Calculations on the (10-10) InTlS surface (space group P31m, trigonal) with r2SCAN+rVV10 (remark: on (10−10), C nearest to In, O to In and Tl) yield an energy of CO2's fragments side by side in the try's functional of 0.54 eV.